r²SCAN+rVV10 run on Pca2₁ HfO2 with 6.25% Ba on cation sites, compensated by vacancies on 3.12% of O sites, film orientation (001), +2% biaxial strain, Hf30Ba2O62 simulation cell, one quasi-random structure finished: mean Born dynamical charge of Ba = 2.83 e, mean Born dynamical charge of Hf = 5.15 e, mean Born dynamical charge of O = -2.59 e
r²SCAN+rVV10 run on Pca2₁ Hf0.5Zr0.5O2 with 3.12% Ba on cation sites, compensated by vacancies on 1.56% of O sites, film orientation (111), -2% biaxial strain, Zr16Hf15BaO63 simulation cell, one quasi-random structure finished: mean Born dynamical charge of Ba = 2.88 e, mean Born dynamical charge of Hf = 5.24 e, mean Born dynamical charge of Zr = 5.31 e, mean Born dynamical charge of O = -2.64 e